Calculated properties

Compound	Space group	Case	Functional	Remark	Result
orthorhombic Ba2MnTe3	Pnma, No. 62	-	HSE06	not the ground state	computed widest gap in the density of states around EF 1.857 eV; computed energy gap between occupied and unoccupied states 1.857 eV; maximum site-projected spin moment 4.594 Bohr magnetons
triclinic InGa7Te2Se6	P1, No. 1	Se_Te^{0} (next to 1 Ga and 2 In), 32-atom cell	GW (G0W0 from r²SCAN)	-	computed widest gap in the density of states around EF 1.230 eV; computed energy gap between occupied and unoccupied states 1.230 eV
orthorhombic Mg3CdZn2O6	Pmm2, No. 25	-	CAM-B3LYP	-	computed widest gap in the density of states around EF 5.812 eV; computed energy gap between occupied and unoccupied states 5.812 eV
hexagonal RaThN2	P6_3/mmc, No. 194	-	DD-RSH-CAM	-	computed widest gap in the density of states around EF 1.337 eV; computed energy gap between occupied and unoccupied states 1.337 eV